DFT results

Q: What does r²SCAN+rVV10 give for TlPbPrBr6 (#163) (remark: 4f levels left out)?
A: The E_above_hull is 76 meV/atom, the density ρ is 4.97 g/cm^3 and the formation energy with SOC is -1.433 eV per atom.

Task: estimate the r²SCAN result for Hf2PdSb3 (#115).
Answer: number of electrons in occupied 5p states per Sb atom 3.5 and EF-referenced center of mass of the occupied Sb 5p partial DOS -2.92 eV

Q: What does r²SCAN+rVV10 give for Y10NiSb5 (#26)?
A: The heat of formation is -0.98 eV per atom.

Q: What does r²SCAN give for CrGeON (Pmc21)?
A: The number of electrons in occupied 2p states per O atom is 5.0, the centroid of the occupied O 2p PDOS (E_VBM = 0) is -4.53 eV, the number of electrons in occupied 2p states per N atom is 4.4 and the centroid of the occupied N 2p PDOS (E_VBM = 0) is -4.45 eV.

Task: estimate the r²SCAN result for SrY5Ag6 (#65).
Answer: electronic DOS at the Fermi energy 0.61 per eV per atom

Q: What does r²SCAN+rVV10 give for Sr2BiSbS5 (#36)?
A: The heat of formation is -1.24 eV per atom.

Task: estimate the r²SCAN result for SrIr2Sn2 (#129).
Answer: heat of formation -0.52 eV per atom

Q: What does r²SCAN+rVV10 give for RbKAgSb (#11)?
A: The hole effective mass mh* normal to the (001) plane is 2.2 m0, the mh* (∥ b) is 2.8 m0 and the hole effective mass along the a axis is 5.4 m0.

Q: What does r²SCAN give for tetragonal Pt3Al (#127)?
A: The real dielectric function ε1(633 nm) is 4.7 and the ε″(633 nm) is 31.

Task: estimate the r²SCAN result for HfAuSi (#63).
Answer: interband contribution to ε2 at 0.5 eV 48, interband contribution to ε2 at 0.75 eV 31, interband contribution to ε2 at 1 eV 22, interband contribution to ε2 at 1.25 eV 19, interband contribution to ε2 at 1.5 eV 19 and interband contribution to ε2 at 2 eV 23

Task: estimate the r²SCAN result for ScMoAl (#74).
Answer: interband contribution to ε2 at 3 eV 13 and interband contribution to ε2 at 5 eV 7.2

Q: What does r²SCAN give for EuNpO4 (#166)?
A: The magnetization M is 1.33 Bohr magnetons per atom.

Q: What does r²SCAN give for Na4OsN3 (#9)?
A: The cohesive energy including spin-orbit coupling is 3.53 eV per atom.

Q: What does r²SCAN give for Sc2AsSe (#194)?
A: The interband contribution to ε2 at 0.5 eV is 4.3, the interband contribution to ε2 at 0.75 eV is 5.0, the interband contribution to ε2 at 1 eV is 9.8, the interband contribution to ε2 at 1.25 eV is 12, the interband contribution to ε2 at 1.5 eV is 8.1 and the interband contribution to ε2 at 2 eV is 7.0.

Q: What does r²SCAN give for La2TiPt3Ga4 (#115)?
A: The CIE 1976 lightness is 79, the CIE a* is 3, the yellowness (b*) is 7 and the chroma (C*ab) is 8.

Q: What does r²SCAN give for Ti4Zn3Al2 (#12)?
A: The average QTAIM charge of Ti is 0.86 e, the average QTAIM charge of Zn is -0.94 e and the average QTAIM charge of Al is -0.31 e.